DFT results

Task: estimate the r²SCAN result for V₄Rh₂Pt₃ (space group C2/m, #12).
Answer: formation energy -0.48 eV per atom

Q: What does r²SCAN+rVV10 give for CsNaPtBi₂ (space group Cmcm, #63)?
A: The formation energy is -0.41 eV per atom.

Task: estimate the r²SCAN+rVV10 result for KOH·4H₂O (space group P2₁/c, #14).
Answer: formation energy -1.18 eV per atom

Task: estimate the r²SCAN+rVV10 result for NaAgPtBr6 (space group P-31c).
Answer: formation energy -0.67 eV per atom

Q: What does r²SCAN+rVV10 give for Rb₆PbCl₈ (space group R3̄, #148)?
A: The formation energy is -2.10 eV per atom.

Q: What does r²SCAN give for Al5As3Se3 (space group Pmm2)?
A: The formation energy is -0.79 eV per atom.

Q: What does r²SCAN give for Pd₈Al₂Si (space group C2/m, #12)?
A: The formation energy is -0.65 eV per atom.

Task: estimate the r²SCAN result for Chevrel-phase CeMo₆Se₈.
Answer: formation energy -0.87 eV per atom

Q: What does r²SCAN give for YScRuPd (space group F-43m)?
A: The formation energy is -0.68 eV per atom.

Task: estimate the r²SCAN+rVV10 result for NaIn₂PaBr₈ (space group P2/m, #10).
Answer: formation energy -1.28 eV per atom

Task: estimate the r²SCAN result for WRh₄Ir₂Pt₂ (space group C2/m, #12).
Answer: formation energy -0.18 eV per atom

Q: What does r²SCAN give for La₃Ag₂In₇ (space group R3̄m, #166)?
A: The formation energy is -0.51 eV per atom.

Q: What does r²SCAN+rVV10 give for Fr₄HgSb₂ (space group R3̄m, #166)?
A: The formation energy is -0.54 eV per atom.

Q: What does r²SCAN+rVV10 give for Cs₂Ag₂TiSe₄ (space group C222, #21)?
A: The formation energy is -1.11 eV per atom.

Q: What does r²SCAN+rVV10 give for KPaPd₂Sb₂ (space group P3̄m1, #164)?
A: The formation energy is -0.68 eV per atom.

Q: What does r²SCAN give for VMnRu (space group P3m1, #156)?
A: The formation energy is -0.24 eV per atom.

Q: What does r²SCAN+rVV10 give for C₁₄H₁₂N₂O (space group P1̄, #2)?
A: The formation energy is -0.05 eV per atom.

Q: What does r²SCAN+rVV10 give for C₁₂H₁₁ClFeO (space group P2₁, #4)?
A: The formation energy is -0.07 eV per atom.

Q: What does r²SCAN+rVV10 give for Na2PbHgBr6 (space group R3)?
A: The formation energy is -1.16 eV per atom.

Q: What does r²SCAN give for ThPuS₂ (space group R3̄m, #166)?
A: The formation energy is -2.11 eV per atom.

Q: What does r²SCAN give for ZrMn₅P₃ (space group P2₁/m, #11)?
A: The formation energy is -0.77 eV per atom.

Q: What does r²SCAN+rVV10 give for CsIn₇S₉ (space group Pmmn, #59)?
A: The formation energy is -0.86 eV per atom.

Q: What does r²SCAN give for tetragonal barium yttrium tantalate?
A: The formation energy is -3.48 eV per atom.

Task: estimate the r²SCAN result for SrMgZnSn2 (space group I-4m2).
Answer: formation energy -0.42 eV per atom